Calculated properties

DFT-r2SCAN run on A15 Nb3Si finished: principal EFG component Vzz at the Nb site = 12.2 ×10²¹ V/m², EFG asymmetry parameter η at the Nb site = 0.00, abs(CQ) for Nb = 94.2 MHz, highest zero-field quadrupole resonance frequency of the Nb nuclei = 15.7 MHz, principal EFG component Vzz at the Si site = 0.00 ×10²¹ V/m²
r²SCAN+rVV10 run on HgAs (space group R-3m) finished: principal EFG component Vzz at the As site = -7.06 ×10²¹ V/m², EFG asymmetry parameter η at the As site = 0.00, abs(CQ) for As = 53.1 MHz, highest zero-field quadrupole resonance frequency of the As nuclei = 26.6 MHz
r²SCAN+rVV10 run on Br1 Cd1 Cl1 O2 Sn2 (space group Cm, monoclinic) finished: principal EFG component Vzz at the Cl site = -3.36 ×10²¹ V/m², EFG asymmetry parameter η at the Cl site = 0.43, abs(CQ) for Cl = 6.64 MHz, highest zero-field quadrupole resonance frequency of the Cl nuclei = 3.42 MHz
DFT-r2SCAN run on Hf3 Sn3 Ti2 (space group P63/mcm, hexagonal) finished: principal EFG component Vzz at the Hf site = -8.04 ×10²¹ V/m², EFG asymmetry parameter η at the Hf site = 0.95, abs(CQ) for Hf = 655 MHz, highest zero-field quadrupole resonance frequency of the Hf nuclei = 127 MHz, principal EFG component Vzz at the Ti site = -2.65 ×10²¹ V/m², EFG asymmetry parameter η at the Ti site = 0.00
r²SCAN+rVV10 run on As1 La4 Pt1 Te2 (space group P2/m, monoclinic) finished: principal EFG component Vzz at the As site = 2.54 ×10²¹ V/m², EFG asymmetry parameter η at the As site = 0.32, abs(CQ) for As = 19.1 MHz, highest zero-field quadrupole resonance frequency of the As nuclei = 9.70 MHz
DFT-r2SCAN run on Cu1 La1 Pb1 (space group P63/mmc, hexagonal) finished: principal EFG component Vzz at the La site = -0.53 ×10²¹ V/m², EFG asymmetry parameter η at the La site = 0.00, abs(CQ) for La = 2.63 MHz, highest zero-field quadrupole resonance frequency of the La nuclei = 0.563 MHz, principal EFG component Vzz at the Cu site = 5.59 ×10²¹ V/m², EFG asymmetry parameter η at the Cu site = 0.00
r²SCAN+rVV10 run on La3 O1 Sn1 (space group Cmmm, orthorhombic) finished: principal EFG component Vzz at the Sn site = 7.73 ×10²¹ V/m², EFG asymmetry parameter η at the Sn site = 0.43, principal EFG component Vzz at the O site = -2.60 ×10²¹ V/m², EFG asymmetry parameter η at the O site = 0.04, abs(CQ) for O = 1.61 MHz, highest zero-field quadrupole resonance frequency of the O nuclei = 0.483 MHz
r²SCAN+rVV10 run on Mn1 Rb2 S6 U2 (space group C2/m, monoclinic) finished: principal EFG component Vzz at the Rb site = -6.36 ×10²¹ V/m², EFG asymmetry parameter η at the Rb site = 0.08, abs(CQ) for Rb = 20.5 MHz, highest zero-field quadrupole resonance frequency of the Rb nuclei = 10.3 MHz, principal EFG component Vzz at the Mn site = 1.60 ×10²¹ V/m², EFG asymmetry parameter η at the Mn site = 0.94
DFT-r2SCAN run on Bi2 Cd1 Ge1 O6 (space group Pbcn, orthorhombic) finished: principal EFG component Vzz at the Bi site = -50.8 ×10²¹ V/m², EFG asymmetry parameter η at the Bi site = 0.55, abs(CQ) for Bi = 518 MHz, highest zero-field quadrupole resonance frequency of the Bi nuclei = 84.2 MHz, principal EFG component Vzz at the Cd site = -8.66 ×10²¹ V/m², EFG asymmetry parameter η at the Cd site = 0.23
DFT-r2SCAN run on Co1 Hf1 Sc2 (space group Cmcm, orthorhombic) finished: principal EFG component Vzz at the Sc site = -2.55 ×10²¹ V/m², EFG asymmetry parameter η at the Sc site = 0.04, abs(CQ) for Sc = 13.6 MHz, highest zero-field quadrupole resonance frequency of the Sc nuclei = 2.91 MHz, principal EFG component Vzz at the Hf site = -14.6 ×10²¹ V/m², EFG asymmetry parameter η at the Hf site = 0.53
DFT-r2SCAN run on Cl2 Eu1 N2 Sr3 (space group Cm, monoclinic) finished: principal EFG component Vzz at the Eu site = 8.13 ×10²¹ V/m², EFG asymmetry parameter η at the Eu site = 0.21, abs(CQ) for Eu = 177 MHz, highest zero-field quadrupole resonance frequency of the Eu nuclei = 52.8 MHz
DFT-r2SCAN run on Ge2 Pt7 Zr1 (space group I4/mmm, tetragonal) finished: principal EFG component Vzz at the Zr site = -1.36 ×10²¹ V/m², EFG asymmetry parameter η at the Zr site = 0.00, abs(CQ) for Zr = 5.80 MHz, highest zero-field quadrupole resonance frequency of the Zr nuclei = 1.74 MHz, principal EFG component Vzz at the Ge site = 0.51 ×10²¹ V/m², EFG asymmetry parameter η at the Ge site = 0.00